DFT results

Compound; Symmetry; System; Functional; Remark; ΔE_sub [eV]
HfSe4Ti; #164; Bi replacing Hf, 1 in 4; DFT-LDA; doubtful: it includes the strain energy of another functional's geometry; 4.5
O2Ru; #136; N replacing O, 1 in 16; DFT (PBE); doubtful: it includes the strain energy of another functional's geometry; 2.3
MoS4Sn; #187; Sb replacing Sn, 1 in 4; DFT-LDA; -; 0.9
NaLaO2; R-3m; Li substituting for Na, 1 in 7; DFT (PBEsol); -; -0.1